First-principles data

compound & system & functional & remark & thermochemical threshold E$_{th}$(0 K) [eV] \\
\hline
gas-phase ion-pair formation e⁻ + InCl3(NMe3) → InCl2(NMe3)⁺ + Cl⁻ + e⁻ & - & r2SCAN-D4//ωB97X-D3(BJ) & not checked against measurements & 7.23 \\
polar dissociation of an isolated TeOF molecule to TeF⁺ and O⁻ by electron impact & - & CCSD(T)//ωB97X-D3(BJ) & not checked against measurements & 11.66 \\
process CF₃OCHF₂(g) + e⁻ → CHF₂OCF₂(g) + F⁺(g) + 2e⁻ & parent molecule: difluoromethyl trifluoromethyl ether & ωB97M-V//ωB97X-D3(BJ) & - & 22.92 \\
gas-phase dissociative electron attachment e⁻ + Si(OH)2(OMe) → Si(OH)2 + OCH3⁻ & - & CCSD(T)//ωB97X-D3(BJ) & not checked against measurements & 1.32 \\